According to r²SCAN+rVV10, the etch step CH3F(g) → CH3 (on 1 Au) + F (on 2 Au) (CH3F breaking its C-F bond) on bare Au(111) (1.16 nm² cell) (remark: a structure isn't fully relaxed) has a q_Bader(C, reacting atom) at the TS of 0.04 e and a q_Bader(F, reacting atom) at the TS of -0.62 e.